formula  space group  method  remark  total magnetic moment per atom [μB per atom]  experimental value
hexagonal cerium(III) oxide  -  SCAN  in its own antiferromagnetic order  0.00  -
titanium beryllide  I4/mmm  r²SCAN+rVV10  -  0.00  -
A15 trichromium silicide  -  optB88-vdW  -  0.00  -
MgZn2-type Mn₂Hf  -  revPBE+D3  -  0.36  -
orthorhombic Fe₇C₃  Pnma  r²SCAN+D3  -  1.49  -
Sc₂Al intermetallic  P6₃/mmc  vdW-DF-cx  -  0.00  -
covellite CuS  P63/mmc  r²SCAN-L  -  0.00  -
tolbachite (copper(II) chloride)  -  r²SCANh  in its own antiferromagnetic order  0.00  -
inverse spinel iron orthotitanate  Imma  HSEsol  -  0.00  Fe2TiO4 (ulvöspinel, Fd-3m): saturation moment per atom = 0.029 μB (in a saturating field, approximate; weak net moment of a nominal antiferromagnet)
rock-salt MnO  Fm-3m  rev-vdW-DF2  in its own antiferromagnetic order  0.00  -
hexagonal lutetium manganite  P6₃cm  DFT (PBEsol)  -  0.27  -
spinel Rh₂CuS₄  -  optB88-vdW  -  0.00  -
hexagonal Pd₂Ge  P6̄2m  DFT (PBEsol)  -  0.00  -
Al₂Co₃Si₃O₁₂ garnet  -  PBE+D3  D3 may have made this false; in its own antiferromagnetic order  0.00  -
pyrite-type manganese ditelluride  -  BEEF-vdW  in its own antiferromagnetic order  0.00  -
scheelite lithium gadolinium fluoride  -  HSE06+D3  in its own antiferromagnetic order  0.00  -